First-principles data

| Crystal | System | Functional | Remark | avg. ICOHP (Ge–Ge back bonds, intact), before modification, surface Ge binding 1 added Br [eV] | Mean ICOHP per intact Ge–Ge back bond in the modified surface, surface Ge carrying 1 added Br [eV] |
|---|---|---|---|---|---|
| partially Br-substituted Ge(111):H (one H per top Ge atom, 7.2 H nm⁻² exchanged for Br) | surface unit cell of 1.25 nm² | r2SCAN+rVV10 | from a provisional projection | -5.29 | -5.26 |